DFT results

compound, symmetry, system, method, remark, N(E) within ~0.4 eV of EF [states/eV per atom], DOS spin polarization near EF [%], net μ_spin per cell [Bohr magnetons], largest atomic spin magnetic moment [Bohr magnetons]
Lu-Fe compound LuFe2, P6_3/mmc, "Ti incorporated on the Lu sublattice (Ti_Lu), 25% Ti substitution", GGA-PBEsol, doubtful, 0.964, 0.34, 10.64, 1.650